Lu6O3N2 (C2/m) by PET-MAD-S 1.6 (machine-learned potential) -> cell volume per atom 15 Å³ per atom
cubic TaCo (Pm$\bar{3}$m), -2% biaxial strain in the (001) plane by GGA-PBEsol (remark: not the ground state; doubtful) -> net spin moment 0.5 μB per atom